Q: What does r2SCAN give for an In atom (bonded to 6 O; to 5 O without the defect; 2.74 Å from the defect) at interstitial H (charge +1; as a hydroxyl; nearest metals In at 2.5 Å, Ga at 2.7 Å, In at 2.7 Å, In at 2.8 Å and Ga at 2.9 Å) in amorphous InGaO_x (In/Ga = 1/1) (remark: not checked against measurements; a learned potential made the glass; without the cell's charged background, about 0.2 eV higher per unit of positive charge; with the core hole its sign may differ)?
A: The In 1s binding energy shift in the initial-state approximation, relative to the In mean in the pristine film is 0.00 eV and the In 1s binding energy shift without final-state effects, relative to the same atom in the absence of the defect is 0.10 eV.

Task: estimate the optB88-vdW//rev-vdW-DF2 result for CCHCHCHC adsorbed on Al/Cu-terminated θ-CuAl₂(101) (remark: the same calculation in rev-vdW-DF2 missed its lab check).
Answer: ΔEf [CH₄(g)/H₂(g) reference] 6.87 eV